- ZrTi2RuN4 (R3m): DFT (PBEsol) (remark: without LO-TO splitting) highest optical phonon frequency at Γ 689 cm-1